DFT results

| Formula | Space group | Case | Method | Remark | Result |
|---|---|---|---|---|---|
| cubic GaAl3P4 | P-43m, no. 215 | sodium substitutional on aluminum, an ordered alloy, in the growth that favours it most, with chemical potentials relative to the elements of -0.71 eV for Na and -1.18 eV for Al | r2SCAN with HSE06 band edges | the defect may not keep this charge in a larger cell; not checked against measurements | formation energy at the VBM for charge state +2 3.56 eV |
| Ga3AlP4 | P-43m | Si on Al's site, an ordered alloy, in the growth that favours it most, with chemical potentials relative to the elements of 0 eV for Si and -1.13 eV for Al | r2SCAN with HSE06 band edges + a hydrogenic model with r2SCAN's band mass | not checked against measurements | formation energy at the VBM for charge state 0 1.22 eV |
| orthorhombic Sb2Se3 | Pnma | interstitial Ti, in the growth that favours it most, with chemical potentials relative to the elements of -2.97 eV for Ti | r2SCAN+rVV10 with HSE06 band edges | a lower state may be missing; not checked against measurements | formation energy at the VBM for charge state -2 4.86 eV; formation energy ΔE_f with the Fermi level at the center of the bandgap 1.43 eV |
| monoclinic ZrO2 | P21/c | interstitial C, in the growth that favours it most, with chemical potentials relative to the elements of 0 eV for C | r2SCAN with HSE06 band edges | a lower state may be missing; not checked against measurements | formation energy at the VBM for charge state -1 9.19 eV; formation energy at the VBM for charge state -2 12.60 eV |
| cubic InAl3As4 | P-43m, no. 215 | titanium substitutional on aluminum, an ordered alloy, in the growth that favours it most, with chemical potentials relative to the elements of -1.36 eV for Ti and -0.47 eV for Al | r2SCAN with HSE06 band edges | not checked against measurements | formation energy at the VBM for charge state +1 0.67 eV; formation energy at the VBM for charge state 0 1.53 eV; formation energy at the VBM for charge state -1 3.22 eV; formation energy ΔE_f with the Fermi level at the center of the bandgap 1.53 eV |
| yttrium aluminum garnet (Y3Al5O12) | - | strontium substitutional on aluminum, on the 16a site with 6 O neighbours at a mean 1.92 Å, in the growth that favours it most, with chemical potentials relative to the elements of -5.14 eV for Sr and -6.85 eV for Al | r2SCAN with HSE06 band edges + a polaron self-interaction correction | not converged with the cell's size; not checked against measurements | formation energy at the VBM for charge state 0 4.03 eV |
| Zn4SeS3 | P-43m | I on S's site, an ordered alloy, in the growth that favours it most, with chemical potentials relative to the elements of -1.06 eV for I and -1.97 eV for S | r2SCAN with HSE06 band edges + a hydrogenic model with r2SCAN's band mass | not converged with the cell's size; not checked against measurements | formation energy at the VBM for charge state 0 1.85 eV |
| cubic Al8SbAs7 | F-43m, no. 216 | phosphorus interstitial, an ordered alloy, in the growth that favours it most, with chemical potentials relative to the elements of -0.95 eV for P | r2SCAN with HSE06 band edges | a lower state may be missing; not checked against measurements | formation energy at the VBM for charge state +2 3.22 eV; formation energy at the VBM for charge state +1 3.06 eV; formation energy at the VBM for charge state -1 4.78 eV |